First-principles data

A (1 1 1) slab of B2IrMn (#38) was studied in DFT (r2SCAN), where its γ_surf equals 1.43 J m⁻².

Within DFT (r2SCAN), AsGe2Zr2 (#38) is found to have a shear modulus μ of 70 GPa and a modulus of elasticity of 173 GPa.

A (0 0 1) slab of Mo2NaO5 (#2) was studied in DFT (r2SCAN), where its γ_surf equals 0.38 J m⁻².

Within r²SCAN+rVV10, NaBa7Bi3Te3 (R3) is found to have a mass density of 5.75 g/cc, an E_compound − E_competing phases of 51 meV atom⁻¹ and a cohesive energy of 3.78 eV/atom.

Li2Ag8Be5Ge4SiS20 (C2) was studied in hybrid DFT (HSE06), where its calculated band gap equals 3.01 eV.

Within DFT (r2SCAN), TiRu2Ga2 (I4/mmm) is found to have an incompressibility of 205 GPa.

Be4N4Th (#141) was studied in hybrid DFT (HSE06), where its calculated smallest valence-to-conduction band separation at the same k-point equals 2.74 eV and its calculated band-gap energy (incl. SOC) equals 2.64 eV.

Y16PtSi11 (P-4) was studied in DFT (r2SCAN), where its shear modulus μ equals 41 GPa and its modulus of elasticity equals 103 GPa.

Within the Bethe-Salpeter equation (on r²SCAN's bands), B2Br24Cl6F8GaRb31 (#160) (gap: HSE06) is found to have a S1 exciton binding energy (BSE) of 1.591 eV, a splitting between the lowest singlet and the lowest bright exciton of 0.000 meV, an offset above S1 of the lowest singlet exciton that is not optically dark of 0.000 meV, a total oscillator strength per unit volume of the lowest-energy bright exciton of 0.16 per nm³, a f_osc (first bright exciton, optimal polarization) of 0.5 per nm³ and a singlet–triplet energy gap ΔEST of 1238.5 meV.

Within DFT (r2SCAN), Au6MgPd (#139) is found to have a net magnetization of 0.00 μB per atom.

Within DFT (r2SCAN), Pd2SrY (#59) is found to have a mean atomic volume of 24.9 Å^3/atom.

Within r²SCAN+rVV10, Al3Gd4O16Ta2Tl (#9) is found to have a calculated band gap of 3.34 eV.

Within r²SCAN+U+rVV10, MoO5Si (#85) is found to have a mean atomic volume of 11.8 Å^3/atom.

Be2Te3Zn (#9) was studied in hybrid DFT (HSE06), where its net magnetization equals 0.00 μB per atom.

Ca5CdF6O6W (#1) was studied in DFT (r2SCAN), where its mean atomic volume equals 13.6 Å^3/atom.

AgNaNi2O8V2 (#2) was studied in r²SCAN+rVV10, where its maximum magnetic moment on an individual atom equals 1.58 μ_B, its μ0M equals 0.00 T and its energy of the lowest non-ferromagnetic order relative to the ferromagnetic state equals -49 meV per magnetic atom.

A (0 0 1) slab of CuPdPt2 (#65) was studied in DFT (r2SCAN), where its γ_surf equals 1.88 J m⁻².

S3SbV (#148) was studied in r²SCAN+rVV10, where its formation energy from the elements equals -0.68 eV/atom.

CuGe7O32V8 (#8) was studied in DFT (r2SCAN), where its net magnetization equals 0.00 μB per atom.

The (111) surface of VIr3 (Pm-3m) was studied in RPBE, where its RPBE-calculated hydrogen adsorption energy ΔE_H* equals -0.57 eV, its OH adsorption energy (RPBE) equals -0.22 eV and its ΔE_H* − ΔE_OH* from RPBE equals -0.35 eV.

AlLiNiO4 (#91) was studied in r²SCAN+U, where its shear modulus μ equals 94 GPa and its modulus of elasticity equals 236 GPa.

Within hybrid DFT (HSE06), Be3CdTe4 (#31) is found to have a calculated smallest valence-to-conduction band separation at the same k-point of 2.73 eV.

Within DFT (r2SCAN), LiO2Th (#166) is found to have a formation energy from the elements of -2.63 eV/atom.

SmCo2RuB2 (Cmmm) was studied in DFT (r2SCAN), where its mass density equals 9.18 g/cc and its density of states at the Fermi energy equals 0.49 per eV per atom.